With HSE06, we obtain for Li4PtRuO6 (space group #5) a calculated direct gap E_g^dir of 2.01 eV.
Calculations on C14H16CdN2O6S (space group C2/c) with HSE06 yield a calculated direct gap E_g^dir of 3.51 eV and a calculated band gap with SOC of 3.51 eV.
Calculations on Hf3GeO8 (space group #215) with GW (G0W0@r2SCAN) yield a calculated direct gap E_g^dir of 6.61 eV, a quasiparticle renormalization factor Z at the VBM of 0.78, a CBM quasiparticle weight Z of 0.83, a calculated band gap with SOC of 6.57 eV and a calculated smallest direct gap including spin–orbit coupling (SOC) of 6.61 eV.
With HSE06, we obtain for KNa2TiF6 (space group #1) a calculated direct gap E_g^dir of 3.40 eV.